orthorhombic Zn5PdSc2 in Cmcm, #63 by DFT (r2SCAN) -> ε_1 at 633 nm -8.5, dielectric loss factor ε″ at 633 nm wavelength 15
C12H13NO8 in P-1 by r2SCAN+rVV10 shifted to the HSE06 gap -> principal refractive index at 589 nm (axis close to the bc-plane normal) 1.53, principal refractive index at 589 nm (axis inclined 30° to c) 1.80, principal refractive index at 589 nm (24° from b) 1.85
monoclinic InIrSr in C2/m, #12 by DFT (r2SCAN) -> mean atomic volume 25.0 Å³ per atom
orthorhombic Zn5Ba2Ge in Cmcm, #63 by DFT (r2SCAN) -> spectral width of the hyperbolic regime 0.00 eV, absorptive part ε_2 of the interband dielectric function averaged from 800 to 2500 nm 39